Computed values

DFT (r2SCAN) predicts that Pb₄Bi₂IBr (space group P2/m) has an electronic density of states near the Fermi level (within about 0.4 eV) of 0.057 states/eV per atom and a mixing enthalpy with respect to R3̄m Pb₂BiI and R3̄m Pb₂BiBr of 5.019 meV/atom.

r2SCAN+SOC predicts that a W atom occupying a Nb lattice site in titanium niobium nitride Ti₃NbN (space group R3̄m) (1 out of 7) has an electronic density of states near the Fermi level (within about 0.4 eV) of 0.592 states/eV per atom.

DFT (r2SCAN) predicts that Li substituting for Cu (6-fold site) in CuFeSb (space group R-3m) (1 in 8) has an electronic density of states near the Fermi level (within about 0.4 eV) of 0.585 states/eV per atom, a degree of spin polarisation around EF of -36.13 %, a M_tot per cell of 18.11 μ_B and a highest spin moment of any atom of 2.450 μ_B.

LAK gives SrCaSi4 (space group P-3m1) an electronic density of states near the Fermi level (within about 0.4 eV) of 0.135 states/eV per atom.

r2SCAN+SOC predicts that Ir3Ni5Si8 (space group Cm) has an electronic density of states near the Fermi level (within about 0.4 eV) of 0.217 states/eV per atom.

hybrid DFT (HSE06) predicts that Sn substituting for Ta (site 1 of 2) in Ta2W2MoSi10 (space group Fmm2) (1 in 6) has an electronic density of states near the Fermi level (within about 0.4 eV) of 0.138 states/eV per atom.

r2SCAN+rVV10 gives RhNiZn2 (space group P4/mmm) an electronic density of states near the Fermi level (within about 0.4 eV) of 0.389 states/eV per atom.

DFT (PBEsol) predicts that Ge substituting for Sb (9-fold site) in BaPd6Sb4 (space group P-6m2) (1 in 12) has an electronic density of states near the Fermi level (within about 0.4 eV) of 0.484 states/eV per atom.

DFT (r2SCAN) predicts that a Nb atom occupying a Ta lattice site in intermetallic TaW₆Mo (space group P4/mmm) (1 out of 4) has an electronic density of states near the Fermi level (within about 0.4 eV) of 0.386 states/eV per atom.

r2SCAN+SOC predicts that B2 RhAl (space group Pm-3m) has an electronic density of states near the Fermi level (within about 0.4 eV) of 0.302 states/eV per atom.

hybrid DFT (HSE06) gives a Ti atom occupying a Hf lattice site in hafnium niobium tungsten carbide HfNbWC₃ (space group P3m1) (1 out of 4) an electronic density of states near the Fermi level (within about 0.4 eV) of 0.229 states/eV per atom.

DFT (r2SCAN) gives a neutral O vacancy defect (site 2 of 3) in barium manganese cobalt oxide Ba₃Mn₂CoO₉ (space group R3m) (30-site supercell) (remark: doubtful: the average over energy may be far from the value at the Fermi level itself, and can even change the other way) an electronic density of states near the Fermi level (within about 0.4 eV) of 0.216 states/eV per atom and a degree of spin polarisation around EF of -27.22 %.